* ZnSn₄Sb₅ (space group R3m): r2SCAN+rVV10 Sb 5s PDOS per atom integrated over occupied states 1.7, band center ε_5s − EF of occupied Sb states -9.54 eV, Sb 5p PDOS per atom integrated over occupied states 3.5, band center ε_5p − EF of occupied Sb states -2.98 eV
* BaPuO₂N (space group P4/mmm): DFT (r2SCAN) Ba 5p PDOS per atom integrated over occupied states 5.9, occupied Ba 5p band center relative to the valence band maximum -12.76 eV, Pu 6d PDOS per atom integrated over occupied states 1.6, occupied Pu 6d band center relative to the valence band maximum -3.98 eV, Pu 5f PDOS per atom integrated over occupied states 5.0, occupied Pu 5f band center relative to the valence band maximum -1.55 eV
* Co₄Ni₈Pt (space group C2/m): DFT (r2SCAN) Co 3d PDOS per atom integrated over occupied states 7.7, band center ε_3d − EF of occupied Co states -2.92 eV, Ni 3d PDOS per atom integrated over occupied states 8.8, band center ε_3d − EF of occupied Ni states -2.37 eV, Pt 5d PDOS per atom integrated over occupied states 9.0, band center ε_5d − EF of occupied Pt states -4.26 eV
* TaPdPt₄ (space group C2/m): DFT (r2SCAN) Ta 5d PDOS per atom integrated over occupied states 3.7, band center ε_5d − EF of occupied Ta states -3.80 eV, Pd 4d PDOS per atom integrated over occupied states 9.2, band center ε_4d − EF of occupied Pd states -3.35 eV, Pt 5d PDOS per atom integrated over occupied states 8.9, band center ε_5d − EF of occupied Pt states -3.57 eV
* RhPd₈Pt₂ (space group C2/m): DFT (r2SCAN) Rh 4d PDOS per atom integrated over occupied states 8.1, band center ε_4d − EF of occupied Rh states -2.57 eV, Pd 4d PDOS per atom integrated over occupied states 9.2, band center ε_4d − EF of occupied Pd states -2.76 eV, Pt 5d PDOS per atom integrated over occupied states 8.9, band center ε_5d − EF of occupied Pt states -3.07 eV
* NiRhCu14 (space group Amm2): DFT (r2SCAN) Ni 3d PDOS per atom integrated over occupied states 8.9, band center ε_3d − EF of occupied Ni states -1.45 eV, Rh 4d PDOS per atom integrated over occupied states 8.6, band center ε_4d − EF of occupied Rh states -2.47 eV, Cu 3d PDOS per atom integrated over occupied states 9.8, band center ε_3d − EF of occupied Cu states -2.96 eV
* Ca₂Ni₄PdAs₃ (space group P4̄m2): DFT (r2SCAN) As 4p PDOS per atom integrated over occupied states 4.1, band center ε_4p − EF of occupied As states -4.15 eV
* C₆H₆BrClKNO₃S (space group P2₁/c): r2SCAN+rVV10 N 2p PDOS per atom integrated over occupied states 3.8, occupied N 2p band center relative to the valence band maximum -2.62 eV, H 1s PDOS per atom integrated over occupied states 0.6, occupied H 1s band center relative to the valence band maximum -6.11 eV, S 3p PDOS per atom integrated over occupied states 1.5, occupied S 3p band center relative to the valence band maximum -6.91 eV